Calculated properties

methylated amorphous SiO₂ with 2.8 Si-CH₃/nm² and 1.4 OH/nm² (model of SiOCH), reaction O-H* + TaCl5 → O-TaCl4* + HCl, 10 Pa gas pressure, 1.45 nm² cell by transition-state theory on r²SCAN+rVV10 (remark: this method missed its lab check on sticking probabilities; one patch of a glass that a learned potential made; the slab may have a lower form) → log10 of the site-normalised net rate (s⁻¹) at 150 °C, parallel reactions not considered 3.6, log10 of the site-normalised net rate (s⁻¹) at 250 °C, parallel reactions not considered 2.8, log10 of the site-normalised net rate (s⁻¹) at 350 °C, parallel reactions not considered 2.2, log10 of the site-normalised net rate (s⁻¹) at 450 °C, parallel reactions not considered 1.8